Within PET-OMat-S (machine-learned potential), Rb4NaAgLi2Te4 (No. 121) is found to have an energy of formation of -0.94 eV/atom.
Rb4NaLiB2P4 (No. 8) was studied in WC, where its energy of formation equals -0.39 eV/atom.
Al2ZnN (Cmcm) was studied in BEEF-vdW (remark: doubtful: it includes the strain energy of another functional's geometry), where its energy of formation equals -0.25 eV/atom.
Within r2SCAN, PdPt2AsTe (No. 11) is found to have an energy of formation of -0.24 eV/atom.
Pd3Al (Fm-3m) was studied in PBEsol, where its energy of formation equals -0.58 eV/atom.
Within PET-OMat-S (machine-learned potential), Cd2Zn2Se3Te (No. 156) is found to have an energy of formation of -0.56 eV/atom.
Within vdW-DF, MgScInAl (Pmmm) (remark: doubtful: it includes the strain energy of another functional's geometry) is found to have an energy of formation of -0.30 eV/atom.
NbPtS2TeSe (No. 1) (P1 ordered phase, 80% dissimilar pairs) was studied in PET-OMAD-S (machine-learned potential) (remark: doubtful: it includes the strain energy of another functional's geometry), where its energy of formation equals -0.59 eV/atom.
La4TiTeSe2 (I4/mmm) was studied in PBEsol, where its energy of formation equals -1.09 eV/atom.
2H-SrNiO3 was studied in LDA (remark: doubtful: it includes the strain energy of another functional's geometry), where its energy of formation equals -2.04 eV/atom.
NiSn4 (No. 152) was studied in HSE06, where its energy of formation equals -0.02 eV/atom.
Within HSE06+D3(BJ), C7H6N2O8 (C2) (remark: doubtful: it includes the strain energy of another functional's geometry) is found to have an energy of formation of -0.46 eV/atom.
Within LDA, Hf2Ga3 (No. 63) (remark: doubtful: it includes the strain energy of another functional's geometry) is found to have an energy of formation of -0.47 eV/atom.
Within vdW-DF2, LiPS (No. 11) is found to have an energy of formation of -0.84 eV/atom.
Pb4SnS3Te2 (No. 160) was studied in optB88-vdW (remark: doubtful: it includes the strain energy of another functional's geometry), where its energy of formation equals -0.60 eV/atom.
Within r2SCAN+D3(BJ), Y3InTe6 (No. 160) is found to have an energy of formation of -1.31 eV/atom.
K4NaLiB2P4 (No. 8) was studied in r2SCAN, where its energy of formation equals -0.55 eV/atom.
Within LDA, W4Ge3Si5 (No. 8) (remark: doubtful: it includes the strain energy of another functional's geometry) is found to have an energy of formation of -0.26 eV/atom.
MnAl6Si2 (P-62m) was studied in PBEsol, where its energy of formation equals -0.08 eV/atom.
KLaCl4 (No. 123) was studied in LDA+SOC, where its energy of formation equals -2.49 eV/atom.
NbWMn4 (P-3m1) was studied in PBEsol, where its energy of formation equals -0.17 eV/atom.
NbWMo2Rh2 (No. 44) was studied in r2SCAN, where its energy of formation equals 0.05 eV/atom.
Within PET-OMat-S+D3(BJ) (machine-learned potential), Ca2Hg6S5Se3 (No. 156) is found to have an energy of formation of -0.58 eV/atom.
Within r2SCAN+D3(BJ), Se2I (No. 12) is found to have an energy of formation of -0.08 eV/atom.